{"formula": "Ca2FePt3Ge4", "sg": "P-4m2", "xc": "DFT-r2SCAN", "electric field gradient (EFG) V_zz at iron nuclei [×10²¹ V/m²]": -0.87}
{"formula": "triclinic Ba3V2O18P4", "sg": "P-1, #2", "case": "tungsten-on-vanadium substitution, host decomposition products as atomic reservoirs", "xc": "r²SCAN with HSE06 band edges", "remark": "further charges may be stable", "energy of defect formation with the Fermi level at the gap centre [eV]": -0.50}
{"formula": "tetragonal AgPt2Mn", "sg": "P4/mmm, #123", "xc": "DFT-r2SCAN", "electric field gradient (EFG) V_zz at platinum nuclei [×10²¹ V/m²]": 11.0, "η of the EFG at Pt": 0.03}
{"formula": "rhombohedral RuLa2Ba", "sg": "R-3m, #166", "xc": "DFT-r2SCAN", "plasma frequency ω_p [eV]": 2.00, "√⟨v_F²⟩ [×10⁵ m/s]": 3.08, "ρλ [×10⁻¹⁶ Ω m²]": 40.8, "minimum plasma energy ħω_p [eV]": 1.91, "maximum Drude plasma frequency [eV]": 2.15, "ρλ product along the best axis [×10⁻¹⁶ Ω m²]": 33.0}
{"formula": "orthorhombic antiperovskite Sr3SiO", "case": "valence-band holes", "xc": "r²SCAN + spin-orbit coupling", "remark": "The undoped crystal's own electrons and holes change the coefficient by 10 μV/K or more up to 10¹⁸ per cm³ at 600 K and up to 10¹⁹ at 900 K, and the second set's often at heavier doping and lower temperature too. Those values hang on the gap, and on giving electrons and holes the same relaxation time. r2SCAN usually makes a gap too narrow. HSE06 gives these bands a gap of 0.71 eV", "Seebeck coefficient α for a doping density of 1e+21/cm³ at 900 K [uV/K]": 79}
{"formula": "FrOsF6", "sg": "R-3m", "case": "189Os Mössbauer spectrum", "xc": "DFT-r2SCAN", "Os quadrupole interaction eQV_zz [mm/s]": -1.35, "electric field gradient (EFG) V_zz at osmium nuclei [×10²¹ V/m²]": -1.89, "η of the EFG at Os": 0.00}
{"formula": "brannerite-type MgV2O6", "sg": "C2/m", "case": "Mg vacancy, in the growth that favours it most", "xc": "r²SCAN with HSE06 band edges", "defect formation energy at the valence band maximum (q = +2) [eV]": 0.05}
{"formula": "orthorhombic NpHgRbTe3", "sg": "Cmcm, #63", "xc": "r²SCAN+rVV10", "unsigned quadrupole coupling constant (QCC) of Hg [MHz]": 130, "frequency of the uppermost Hg NQR line [MHz]": 67.8}
{"formula": "monoclinic CaGeTe2", "sg": "Pm, #6", "xc": "r²SCAN+rVV10 and r²SCAN", "hole effective mass including the polaron correction [mₑ]": 0.69}
{"formula": "BaSr4Te5", "sg": "I4/mmm", "xc": "HSE06 + spin-orbit coupling", "intrinsic a-axis thermopower at 900 K [uV/K]": -389}
{"formula": "Ir2Ga13", "sg": "P-1", "case": "193Ir Mössbauer spectrum", "xc": "DFT-r2SCAN", "nuclear quadrupole splitting of Ir [mm/s]": 2.27, "electric field gradient (EFG) V_zz at iridium nuclei [×10²¹ V/m²]": 14.0, "η of the EFG at Ir": 0.54}
{"formula": "orthorhombic PdFe5", "sg": "Cmmm, #65", "xc": "r²SCAN + spin-orbit coupling", "orbital magnetic moment of palladium with spins along c [Bohr magnetons]": 0.045}
{"formula": "amorphous SiC15.667 (3.417 g/cc)", "xc": "DFT-r2SCAN", "remark": "a learned potential made the glass; this method missed its lab check", "static dielectric constant ε_0": 10.123}
{"formula": "wollastonite (CaSiO3)", "sg": "P-1, #2", "case": "carbon-on-oxygen substitution, site multiplicity 2, Wyckoff letter i, coordinates 0.27, 0.32, 0.28", "xc": "r²SCAN with HSE06 band edges", "(4+/3+) defect level above the top of the valence band [eV]": 0.99, "(4+/3+) defect level below the bottom of the conduction band [eV]": 5.68}
{"formula": "orthorhombic ordered Sn0.25Ge0.75O2", "sg": "Immm, #71", "case": "aluminum-on-tin substitution, at the allowed chemical potentials that minimize its formation energy", "xc": "r²SCAN with HSE06 band edges", "remark": "further charges may be stable", "defect formation energy at the valence band maximum (q = +1) [eV]": 1.49, "defect formation energy at the valence band maximum (q = 0) [eV]": 1.08, "defect formation energy at the valence band maximum (q = -1) [eV]": 2.05}
{"formula": "monoclinic Al2BaGe2O8", "sg": "C2/c, #15", "case": "germanium on the aluminum site, Wyckoff site 8f, x = 0.08, y = 0.13, z = 0.53, optimal growth conditions for forming this defect", "xc": "r²SCAN with HSE06 band edges", "defect formation energy at the valence band maximum (q = +1) [eV]": -3.45, "defect formation energy at the valence band maximum (q = 0) [eV]": 1.50, "defect formation energy at the valence band maximum (q = -1) [eV]": 5.99}